DFT results

crystal  space group  system  theory  remark  density of states within about 0.4 eV of the Fermi level [states/eV per atom]
titanium aluminum nitride (Ti$_{6}$Al$_{2}$N)  P-3m1  Ga substituting for Al, 1 in 6  HISS  doubtful: the cells may differ in a second way, such as a distortion that only some of them made, so their differences needn't come from the stated change  0.526